Computed values

In experiments on GaN (F-43m), the band gap is 3.28 eV (zinc blende, direct). GW (G0W0 from PBE) gives zinc-blende GaN (F-43m) a calculated Eg of 2.41 eV.
DFT-PBE predicts that ScAlN2 (R-3m) has a calculated Eg of 0.76 eV.
HSE06@PBE predicts that SiGe2N4 (No. 11) (under +6.75% shear between [001] and [010]) has a calculated Eg of 4.17 eV.
SCAN gives cubic CsPbBr3 (Pm-3m) (at 1 GPa) a calculated Eg of 1.86 eV.
DFT-PBE gives intermetallic Mg10TlGa (No. 5) (-4.5% equibiaxial strain in (001)) a calculated Eg of 0.00 eV.
RPBE predicts that tungsten tantalum oxide (WTaO4) (No. 119) (P = 12 GPa) has a calculated Eg of 0.00 eV.
PBE0@PBE gives magnesium cadmium selenide (MgCdSe2) (No. 160) (+0.5% equibiaxial strain in (10-10)) a calculated Eg of 2.70 eV.
MS2 gives intermetallic Co3Au3Sn2 (No. 187) (+3% equibiaxial strain in (0001)) a calculated Eg of 0.00 eV.
DFT-PBE predicts that scandium indium nitride (ScInN2) (No. 166) has a calculated Eg of 1.90 eV.
In the lab, Mg0.5Zn0.5O (alloy) shows a band gap of 4.5 eV (film). DFT-r2SCAN predicts that magnesium zinc oxide (MgZnO2) (No. 123) (+1.5% equibiaxial strain in (001)) has a calculated Eg of 2.17 eV.
DFT-HSE06 predicts that silver copper chloride (AgCu2Cl3) (No. 119) has a calculated Eg of 2.07 eV.
DFT-HSE06 gives a sheet of Hf2PtS5Se a calculated Eg of 1.98 eV.
DFT-HSE06 predicts that a freestanding sheet of Ga2In2SeTe5 has a calculated Eg of 0.97 eV.
HSEsol gives Al4TeSeS2 (No. 156) a calculated Eg of 1.31 eV.
HSE06@PBE predicts that SiGeO4 (Cmmm) has a calculated Eg of 5.04 eV.
DFT-HSE06 gives GeSi2 (No. 119) (+0.5% equibiaxial strain in (001)) a calculated Eg of 1.04 eV.